formula  case  method  remark  binding energy Eb of the hafnium 4f7/2 level with respect to the vacuum level of the surface without adsorbates (calibrated to one measured line) [eV]
hydroxyl-terminated monoclinic HfO2 (-111) (terminal OH: 2.3 nm⁻², bridging OH: 2.3 nm⁻², H2O: 2.3 nm⁻²)  surface Hf atom (bonded to 6 O, and to O of the adsorbate; 1.9 Å below the adsorbate-free surface's top heavy atom) beside reacted acetylacetone (enol) (split into C5H7O2 (on Hf) and H (on O)), surface coverage 0.76 nm⁻²  r2SCAN ΔSCF on r2SCAN+rVV10 geometries  its lab check passed, but had no case like this; its calibration, in a metal, may not carry over; other products may be lower; less sure for a transition metal in a compound  21.14